## CaPbTi2O6 (P4mm)
DFT-HSE06 results
calculated smallest valence-to-conduction band gap at the same k-point: 3.724 eV

## Ta2AsP (Imm2)
DFT-PBEsol results
θ_D from elastic constants: 402.9 K